Simulation summary

Heusler LiPd2Ga [Fm-3m], neutral Ga vacancy, 32-atom cell, from the pure elements; PET-OMat-S (machine-learned potential); formation energy: 2.29 eV